Calculated properties

Ni(cyclo[C(CHCH$_3$)CHCHCHCH])* dissociation on Si-terminated NiSi$_2$(111) (forming Ni* + cyclo[C(CHCH$_3$)CHCHCHCH]*) by harmonic transition-state theory on RPBE//rev-vdW-DF2 (remark: a bond is so stretched that an adsorbate may be little more than its pieces) -> log10 of the forward rate constant in s⁻¹ (200 °C) 11.6, log10 of the forward rate constant in s⁻¹ (300 °C) 11.7, log10 of the forward rate constant in s⁻¹ (400 °C) 11.8
the fcc Ir(111) / 7 atomic planes of bcc Mo(110) / fcc Ir(111) junction, listed from the bottom up, matched at 15:14:15 surface cells, strained by up to 1.4%, each crystal's close-packed rows turned from the last one's by 11° then 11°, the two leads aligned by LAK + Landauer transport (remark: the same calculation in r2SCAN missed its lab check on sharp joins of pure metals; an idealized interface) -> specific resistance 1.92 fΩ m², mean electron reflection probability 78.0 %, Landauer conductance per area 0.4069 ×10¹⁵ S/m²
GaN, Co$_{\mathrm{Ga}}$, net spin 5 μB at charge +1 and 4 μB at charge 0 by DD-r2SCAN (remark: such values missed their lab check) -> emission width at 0 K (electron capture at charge +1) 0.40 eV
cleavage of the Si-O bond in the hydrogen silsesquioxane model cluster SiH(OSiH$_3$)$_2$-OSiH$_3$ by aqueous OH⁻, 3 further explicit waters, etchant at 1 mol/L, associative path by LC-ωPBE-D3(BJ)/SMD//B3LYP-D4 (remark: this method missed its lab check; the change with temperature is unreliable) -> log10 of the Eyring rate per bond in s⁻¹ (80 °C, 1 mol/L of etchant) 4.4
the aqueous cleavage of the Ga-Sb bond of Ga(OH)2(H2O)-SbH2 (a cluster model of GaSb) by H3PO4, 3 further explicit waters, etchant at 1 mol/L, a path on which the metal first binds the new group by ωB97M-V/SMD//B3LYP-D4 (remark: this method missed its lab check; the metal has fewer neighbors than in many solids, so may react far more easily than its film; the metal may hold too few waters; ωB97M-V's barriers on metals are below measured ones) -> gas-phase electronic part of the Gibbs energy barrier at 25 °C 106.8 kJ/mol, continuum solvation part of the Gibbs energy barrier at 25 °C -3.0 kJ/mol, zero-point part of the Gibbs energy barrier at 25 °C -16.0 kJ/mol, thermal enthalpy part of the Gibbs energy barrier at 25 °C -2.6 kJ/mol, entropic (-TΔS) part of the Gibbs energy barrier at 25 °C 6.3 kJ/mol
clean Cu(111), Cl atom (in Cl3MoO; bonded to Mo, and to 2 Cu of the surface) of reacted MoOCl4 (split into Cl3MoO (on Cu) and Cl (on Cu)), coverage 1.14 per nm² by PBEsol ΔSCF on r2SCAN+rVV10 geometries (remark: its lab check passed, but had no case like this; other products may be lower) -> core-level Cl 2p3/2 binding energy (from the Fermi level, calibrated to one measured line) 198.52 eV
H/Si(001)-(2×1) with ε∥ = +1.5%, reaction C (second layer) + Si (top layer) → C (top layer) + Si (second layer) (direct exchange between the top two layers; the two bonded atoms swap places directly, with no adatom or vacancy to help), 2.44 nm² cell by rev-vdW-DF2//r2SCAN+rVV10 (remark: not checked against measurements) -> reaction energy -0.49 eV
reaction SiCl2N(CH3)2* → N(CH3)2* + SiCl2* on Si/Ti-terminated C54-TiSi2(131) (axes a < b < c) by rev-vdW-DF2 (remark: this method missed its lab check) -> activation barrier from the adsorbed reactant 1.00 eV
θ-CuAl$_2$ asymmetric 31° (-5 -3 4)/(-3 2 1) GB with interstitial C, site ranked 2 of 95 from the most stable by a learned potential, 0.91 solute atoms per nm² by r²SCAN (remark: not checked against measurements) -> segregation energy from its most stable site in bulk CuAl2 (negative if bound) -0.54 eV
sinoite (Si$_2$N$_2$O), V$_{\mathrm{N}}$, charge -2, spin 1/2, about C1 symmetry, nucleus: O with 2 Si at 1.61 to 1.68 Å, 3.44 Å from the atom with the most spin by PBEsol on HSE06 geometries -> isotropic ¹⁷O hyperfine coupling a -8.69 MHz, axial ¹⁷O hyperfine coupling b (A∥ = a + 2b) -2.68 MHz, quadrupole coupling eQVzz/h of ¹⁷O -4.22 MHz, net spin on the atom (in its Voronoi cell) 0.019 electrons
hexagonal TaSi$_2$ (P6$_2$22), Ru impurity, rich limits set by the pure elements or spontaneous vacancies, ignoring other compounds by PBEsol on r2SCAN geometries (remark: not checked against measurements) -> equilibrium activation energy of diffusion as an interstitial, from its most stable site (Ta-rich) 4.15 eV, equilibrium activation energy of diffusion as an interstitial, from its most stable site (Si-rich) 5.89 eV
the aqueous conversion of [SnF2(OH)3(H2O)]⁻ (octahedral, singlet) to [SnF2(OH)3]⁻ (trigonal bipyramidal, singlet), balanced by liquid water by r2SCAN-D4/SMD//B3LYP-D4 with no outer waters (remark: not checked against measurements) -> standard Gibbs energy change at 25 °C 4.6 kJ/mol